Computed values

Formula & Case & Method & Remark & Result \\
\hline
AlN:As (wurtzite, 8.33% of anion sites substituted) & stress-free, Al48N44As4 cell & HSE06 & this method missed its lab check & theoretical band gap (counting any defect levels) 4.23 eV \\
t-phase HfO₂ (P42/nmc) with 6.25% Ca (cation-site basis) and 3.12% compensating O vacancies (O-site basis) & clamped to the polar phase's (111) plane at 0% biaxial strain, in its own lowest orientation, one quasi-random Hf30Ca2O62 cell & r²SCAN & not checked against measurements; the tetragonal cell is distorted, and is tetragonal only on average & theoretical band gap (counting any defect levels) 4.66 eV \\
polar orthorhombic (Pca21) ZrO2 & (111) film at +2% biaxial strain, uniform polarization reversal with the polar and spacer layers swapping roles & HSE06 on r²SCAN+rVV10 geometries & another path to the same state is lower & theoretical band gap (at the transition state) 6.03 eV \\
m-HfO₂ (space group P21/c) with substitutional Gd at 12.5% and Ti at 6.25% of cation sites plus charge-compensating vacancies at 3.12% of O sites & stress-free, one quasi-random Hf26Gd4Ti2O62 cell & PBEsol & not checked against measurements; 4f levels left out & theoretical band gap (counting any defect levels) 2.90 eV \\
antipolar orthorhombic (Pbca) HfO2 with Mg on 3.12% of the cation sites and compensating vacancies on 1.56% of the O sites & clamped to the polar phase's (001) plane at +3% biaxial strain, in its own lowest orientation, one quasi-random Hf31MgO63 cell & r²SCAN+rVV10 & not checked against measurements & theoretical band gap (counting any defect levels) 4.45 eV \\
perovskite BaTiO₃ supercell of 8 formula units with 1 Ti replaced by Ga and another 1 by Nb & lowest arrangement found, stress-free, space group Cm & DD-PBE0 on r²SCAN+rVV10 geometries & not checked against measurements & theoretical band gap 3.47 eV \\
monoclinic (P21/c) ZrO2 with Y on 6.25% of the cation sites and compensating vacancies on 1.56% of the O sites & clamped to the polar phase's (001) plane at +3% biaxial strain, in its own lowest orientation, one quasi-random Zr30Y2O63 cell & HSE06 on r²SCAN+rVV10 geometries & not checked against measurements & theoretical band gap (counting any defect levels) 5.14 eV \\
wurtzite Al0.67Sc0.33N with Zn on 2.08% of the cation sites and Ti on 2.08% of the cation sites & stress-free, one quasi-random Al30Sc16TiZnN48 cell & HSE06 & this method missed its lab check & theoretical band gap (counting any defect levels) 4.13 eV \\